Calculated properties

We ran PET-OMat-S (machine-learned potential) on trigonal Co3MgO4 (P3m1) and found that its atomic volume is 12.3 Å³ per atom.
When Sr2ZnS3 (Pnma) (-1.2% biaxial strain in the (001) plane) is calculated with PBE, the atomic volume is 23.7 Å³ per atom.